DFT-r2SCAN predicts that IrPTe (space group P213) (temperature: 300) has a lattice contribution to the thermal conductivity at room temperature, maximized over direction (Boltzmann equation, r2SCAN functional) of 36.31 W/m-K, a direction-averaged phonon thermal conductivity of the isotopically pure crystal at room temperature from the Boltzmann transport equation with r2SCAN of 39.07 W/m-K, a Γ_4ph/Γ_total of heat-carrying phonons at room temperature (r2SCAN, BTE) of 4.4 %, a Λ at κ_cum/κL = 0.5 (r2SCAN phonon BTE, 300 K) of 166.5 nm, a lattice thermal conductivity κa at room temperature from r2SCAN BTE calculations of 36.31 W/m-K and a component of the lattice thermal conductivity tensor along b at room temperature (DFT-r2SCAN, BTE) of 36.31 W/m-K. DFT-r2SCAN gives half-Heusler PtHfGe (space group F-43m, no. 216) (temperature: 300) a lattice contribution to the thermal conductivity at room temperature, maximized over direction (Boltzmann equation, r2SCAN functional) of 18.57 W/m-K, a direction-averaged phonon thermal conductivity of the isotopically pure crystal at room temperature from the Boltzmann transport equation with r2SCAN of 19.15 W/m-K, a Γ_4ph/Γ_total of heat-carrying phonons at room temperature (r2SCAN, BTE) of 4.0 %, a Λ at κ_cum/κL = 0.5 (r2SCAN phonon BTE, 300 K) of 78.3 nm, a lattice thermal conductivity κa at room temperature from r2SCAN BTE calculations of 18.57 W/m-K and a component of the lattice thermal conductivity tensor along b at room temperature (DFT-r2SCAN, BTE) of 18.57 W/m-K.